Computed values

| Crystal | Case | Method | Remark | Nearest-neighbor distance of Rh [Å] |
|---|---|---|---|---|
| an extra Rh atom in fluorosilicate glass (SiOF) with 7% F | charge 0, mean over cells' lowest sites | r²SCAN | this method missed its lab check; the glass is a bond-switching model | 1.99 |